DFT results

Compound  Symmetry  Functional  Shear modulus (Hill average) [GPa]  Young's modulus (Hill average) [GPa]  Elastic constant C11 [GPa]  Elastic constant C12 [GPa]  Elastic constant C13 [GPa]  Elastic constant C33 [GPa]
ZrIr2Cu  P4/mmm  PET-OMat-S (machine-learned potential)  96.95  252.3  301.9  151.7  171.1  314.0